| Formula | Symmetry | Method | Formation energy referenced to the Pm-3m phases of ZrCo2Al and ScCo2Al [meV/atom] | Poisson's ratio (Voigt–Reuss–Hill average) | Polycrystalline longitudinal sound velocity [km s⁻¹] | S-wave velocity of the polycrystalline material [km s⁻¹] | θD^el [K] |
|---|---|---|---|---|---|---|---|
| Zr3ScCo8Al4 | Pm-3m | MACE-MPA-0 (machine-learned potential) | -21.69 | 0.320 | 6.017 | 3.096 | 430.9 |